Simulation summary

Task: estimate the DFT-PBE result for a freestanding sheet of 2H-WSSe in No. 186 (1 ML).
Answer: hole eff. mass (directional harmonic avg.) 0.458 m₀

Task: estimate the DFT (LDA) result for a freestanding sheet of BN in No. 187 (1 ML).
Answer: hole eff. mass (directional harmonic avg.) 0.626 m₀